DFT results

Compound; Symmetry; System; Method; Remark; ν_VRH; Polycrystalline longitudinal sound velocity [km s⁻¹]; v_t (polycrystal) [km s⁻¹]; Debye temperature from elastic constants [K]; expt.
HfMn2Co2Zn; Imm2, No. 44; 1 + 1 superlattice; DFT-r2SCAN; "not the ground state; doubtful: it relaxed to a cell whose proportions differ from the given one's by over 8%"; 0.276; 4.649; 2.584; 356.8; -
rock-salt tantalum carbide; Fm-3m, No. 225; -; rev-vdW-DF2; -; 0.220; 6.644; 3.979; 589.4; Poisson's ratio 0.24 (298 K), Debye temperature 572 K (NaCl type, from elastic constants)
Ta2MoFe; P4/mmm; -; DFT-PBEsol; -; 0.343; 4.999; 2.444; 330.4; -
LiCo2Si; Fm-3m; -; DFT-HSE06; -; 0.204; 7.753; 4.730; 728.2; -